Simulation summary

Fe2P-type GePd2; DFT (PBE); modulus of rigidity 39 GPa; Young modulus 107 GPa